Calculations on interstitial H in a stack of monoclinic HfO2(010) between W(110) electrodes (3.8 Å inside the electrode from interface 1, 9.4×10¹³ per cm²) with LAK (remark: one site in one model) yield a Bader charge of the H atom of -0.65 e.
Calculations on H on the O site in cubic Sc₂O₃ with r2SCAN meta-GGA yield a Bader charge of the H atom (defect charge +1) of -0.71 e, a Bader charge of the H atom (defect charge 0) of -0.84 e and a Bader charge of the H atom (defect charge -1) of -0.87 e.
With LAK, we obtain for interstitial H in a stack of amorphous HfO2 and amorphous SiO2 between TiN(001) electrodes with 1.7 more O per nm² (3.2 Å inside the electrode from interface 1 (with the amorphous HfO2), 8.6×10¹³ per cm²) (remark: one site in one model) a Bader charge of the H atom of -0.42 e.
With r2SCAN meta-GGA, we obtain for H on the As site in cubic BAs (remark: this charge state isn't settled) a Bader charge of the H atom (defect charge +1) of -0.59 e and a Bader charge of the H atom (defect charge 0) of -0.60 e.
Calculations on a H interstitial in B-Nb₂O₅ with r2SCAN meta-GGA yield a Bader charge of the H atom (defect charge +1) of 0.63 e.
Calculations on interstitial H in wurtzite ZnO in P63mc with r2SCAN meta-GGA yield a Bader charge of the H atom (defect charge +1) of 0.53 e.
Calculations on a H interstitial in zincblende BP in F4̄3m with r2SCAN meta-GGA (remark: this charge state isn't settled) yield a Bader charge of the H atom (defect charge +1) of -0.51 e and a Bader charge of the H atom (defect charge -1) of -0.35 e.
With r2SCAN meta-GGA, we obtain for a H interstitial in ceria (CeO₂) in Fm3̄m a Bader charge of the H atom (defect charge +1) of 0.53 e and a Bader charge of the H atom (defect charge -1) of -0.36 e.
Calculations on interstitial H in a stack of monoclinic HfO2(001) between TaC(001) electrodes (3.8 Å inside the electrode from interface 2, 7.5×10¹³ per cm²) with DFT (PBEsol) (remark: one site in one model) yield a Bader charge of the H atom of -0.14 e.
With r2SCAN meta-GGA, we obtain for a H interstitial in rutile TiO₂ a Bader charge of the H atom (defect charge +1) of 0.61 e.
With r2SCAN+rVV10, we obtain for H on As's site in In3AlAs4 in P-43m (an ordered alloy) a Bader charge of the H atom (defect charge +2) of -0.76 e and a Bader charge of the H atom (defect charge 0) of -0.72 e.
Calculations on interstitial H in a TiN(001)/a-Al₂O₃/TiN(001) stack (in the electrode, 3.6 Å from interface 2, 8.6×10¹³ cm⁻²) with LAK (remark: one site in one model) yield a Bader charge of the H atom of 0.18 e.